Calculated properties

mTASK run on trigonal In2AlPAs2 in P3m1, external pressure of 3 GPa finished: hole mass (harmonic mean over directions) = 0.244 m_e